DFT results

| Crystal | Symmetry | System | Functional | γ_surf [J/m^2] |
|---|---|---|---|---|
| Ta₃Re | Immm, No. 71 | (110) slab | r2SCAN meta-GGA | 3.30 |
| Ba3CaMg5Bi6 | Cm | (010) surface | r2SCAN meta-GGA | 0.53 |